First-principles data

silicon-I, Au–Se defect pair (Au_Si–Se_Si), minimum-energy configuration at every charge state / HSE06 (remark: the spin is unsure) / defect level E(+1/0) − Ev, hydrostatic strain with ΔV/V₀ = -1.5%: 0.511 eV / defect level E(+1/0) − Ev, hydrostatic strain with ΔV/V₀ = +1.5%: 0.524 eV / charge transition level ε(+1/0) relative to the VBM at -2% biaxial strain in the (001) plane, most favorable defect orientation: 0.338 eV / charge transition level ε(+1/0) relative to the VBM at +2% biaxial strain in the (001) plane, most favorable defect orientation: 0.281 eV / CTL (+1/0) from the valence band edge at -1% strain, [110] uniaxial loading, most favourable orientation: 0.412 eV / CTL (+1/0) from the valence band edge at +1% strain, [110] uniaxial loading, most favourable orientation: 0.467 eV
monoclinic hafnia, In–Cu defect pair (In_Hf–Cu_i), minimum-energy configuration at every charge state / HSE06 (remark: the supercell may bias an open shell's anisotropy; not checked against measurements) / defect level E(+2/+1) − Ev, hydrostatic strain with ΔV/V₀ = -1.5%: 0.849 eV / defect level E(+2/+1) − Ev, hydrostatic strain with ΔV/V₀ = +1.5%: 0.870 eV / defect level E(+2/+1) − Ev, (001) biaxial strain of -2%: 0.883 eV / defect level E(+2/+1) − Ev, (001) biaxial strain of +2%: 0.884 eV / Fermi level above EV at which the stable charge state changes between +2 and +1, at -1% strain under uniaxial stress along [100]: 0.857 eV / Fermi level above EV at which the stable charge state changes between +2 and +1, at +1% strain under uniaxial stress along [100]: 0.849 eV
wurtzite aluminum nitride, Hf–Zn defect pair (Hf_Al–Zn_Al), minimum-energy configuration at every charge state / HSE06 (remark: its two charges lie on unlike sites or axes; not checked against measurements) / defect level E(0/-1) − Ev, hydrostatic strain with ΔV/V₀ = -1.5%: 5.399 eV / defect level E(0/-1) − Ev, hydrostatic strain with ΔV/V₀ = +1.5%: 5.330 eV / defect level E(0/-1) − Ev, (001) biaxial strain of -2%: 5.567 eV / defect level E(0/-1) − Ev, (001) biaxial strain of +2%: 5.131 eV / CTL (0/-1) from the valence band edge at -1% strain, [100] uniaxial loading, most favourable orientation: 5.409 eV / CTL (0/-1) from the valence band edge at +1% strain, [100] uniaxial loading, most favourable orientation: 5.323 eV
α-Al2O3 (R-3c), F on O's site next to La on Al's site, in its lowest form at each charge / HSE06 (remark: its two charges lie on unlike sites or axes; not checked against measurements) / defect level E(+1/-1) − Ev, hydrostatic strain with ΔV/V₀ = -1.5%: 7.004 eV / defect level E(+1/-1) − Ev, hydrostatic strain with ΔV/V₀ = +1.5%: 6.939 eV / defect level E(+1/-1) − Ev, (001) biaxial strain of +2%: 6.626 eV / CTL (+1/-1) from the valence band edge at -1% strain, [100] uniaxial loading, most favourable orientation: 6.978 eV / CTL (+1/-1) from the valence band edge at +1% strain, [100] uniaxial loading, most favourable orientation: 6.916 eV